Computed values

rVV10 gives ScInS3 (P2_1/m, no. 11) an energy of formation of -1.3 eV per atom.